Simulation summary

## Al(N(CH3)2)2Cl adsorbed on Al-terminated Ni2Al3(10-11)
detailed balance with unit sticking on rev-vdW-DF2 results
remark: this method missed its lab check on binding energies
log10 of the thermal desorption rate constant k_des in s⁻¹ at 200 °C: -15.1
log10 of the thermal desorption rate constant k_des in s⁻¹ at 300 °C: -9.0
log10 of the thermal desorption rate constant k_des in s⁻¹ at 400 °C: -4.8